Neutral He(i) in trigonal LiSrCuF6 in P312 (supercell of 27 atoms) was studied in DD-RSH-CAM (remark: doubtful), where its calculated widest gap near the Fermi level equals 9.569 eV.